Task: estimate the MACE-MPA-0 (machine-learned potential) result for tetragonal Fe5B2Ge [I4/mcm, #140].
Answer: single-crystal elastic constant C44 117.0 GPa, max. Γ phonon freq. (computed cell) 569.3 1/cm, νH 0.278, longitudinal wave velocity of the polycrystalline aggregate 6.518 km s⁻¹, vt (polycrystal) 3.616 km s⁻¹ and ΘD (elastic) 555.2 K

Task: estimate the AM05 result for FeOs3In12 [Amm2].
Answer: ΔH_mix relative to OsIn3 (P42/mnm) and FeIn3 (P42/mnm) 3.258 meV per atom

Q: What does SevenNet-l3i5 (machine-learned potential) give for a neutral P_In center (site 1 of 5) in trigonal In5AlP5Sb [P3m1, #156] (48-atom cell, μi = μi(pure element))?
A: The formation energy E_f is 1.29 eV.

Task: estimate the r²SCAN+rVV10 result for a Cd_Ga center in trigonal In5GaTeSe5 [P3m1, #156] (1/4 substitution).
Answer: M_tot per cell 0.987 μB and largest local spin magnetic moment μ_spin 0.087 μB

Q: What does DFT (PBEsol) give for a neutral Vac_Y center (site 3 of 3) in triclinic Y5SiSe5 [P-1, #2] (simulation box of 33 atoms) (remark: doubtful: it relaxed to a cell whose proportions differ from the given one's by over 8%)?
A: The DOS within ~0.4 eV of EF is 0.168 states/eV per atom.

Q: What does r²SCAN+D3(BJ)+SOC give for Au4GaSnSb2 [I4/mmm]?
A: The DOS within ~0.4 eV of EF is 0.435 states/eV per atom.

Task: estimate the hybrid DFT (HSE06) result for orthorhombic Nb2SbO7F [Cmmm, #65].
Answer: reciprocal of the direction-averaged inverse hole effective mass 2.060 m_e

Task: estimate the DFT (r2SCAN) result for BaIn4Sb2 [C2/m].
Answer: DOS within ~0.4 eV of EF 0.290 states/eV per atom

Task: estimate the DFT (r2SCAN) result for the (001) surface of Pd2Ge3 [Pnma] (12.6 Å film).
Answer: DOS within ~0.2 eV of EF 0.304 states/eV per atom

Task: estimate the DFT (r2SCAN) result for a Sb_Si center (next to 3 Co, 5 Hf and 1 Si) in monoclinic Hf3CoSi3 [C2/m, #12] (with 8.33% antimony) (remark: doubtful: the average over energy may be far from the value at the Fermi level itself, and can even change the other way).
Answer: DOS within ~0.4 eV of EF 0.494 states/eV per atom

Task: estimate the OFR2 result for cubic FeMoO4 (ferrous molybdate) [F-43m, #216].
Answer: DOS within ~0.4 eV of EF 0.367 states/eV per atom, electron spin polarization in an energy window around EF -100 % and largest local spin magnetic moment μ_spin 3.506 μB

Task: estimate the DFT (PBEsol) result for monoclinic Al2Si2O7 [C2/m, #12].
Answer: electron effective mass m* 0.41 m_e

Task: estimate the hybrid DFT (HSE06) result for orthorhombic Cs2Te3 [Immm, #71].
Answer: calculated band gap Eg 1.29 eV

Task: estimate the HSEsol result for the (110) monoclinic SrBiO2Br surface [P21/m, #11] (10.8 Å thick layer) (remark: doubtful: it includes the strain energy of another functional's geometry).
Answer: E_surf 0.43 J/m²

Task: estimate the hybrid DFT (HSE06) result for a neutral O_i center in monoclinic YSc3Al4N8 [Cm, #8] (48-atom cell, μi = μi(pure element)) (remark: doubtful: it includes the strain energy of another functional's geometry).
Answer: formation energy E_f -0.59 eV

Q: What does DFT (r2SCAN) give for a Tl_Sn center in orthorhombic ScCuSnSe2Te [Cmcm, #63] (1/6 substitution)?
A: The energy of substitution is -0.60 eV.